Simulation summary

Crystal  Case  Method  Remark  Thermodynamic threshold energy at 0 K [eV]
gas-phase ion-pair process e⁻ + H3PO3 → HOPHO⁺ + OH⁻ + e⁻  parent molecule: phosphonic acid  r2SCAN-D4//ωB97X-D3(BJ)  not checked against measurements  11.60
reaction CH3Br(g) + e⁻ → CH2Br(g) + H⁻(g)  -  r2SCAN-D4//ωB97X-D3(BJ)  not checked against measurements  3.36
the gas-phase dissociative electron attachment e⁻ + BrF → Br + F⁻  -  ωB97M-V//ωB97X-D3(BJ)  not checked against measurements  -0.85
electron-attachment-induced NH2 loss from gas-phase RuCl(NH2) giving RuCl⁻  -  r2SCAN-D4//ωB97X-D3(BJ)  not checked against measurements  1.68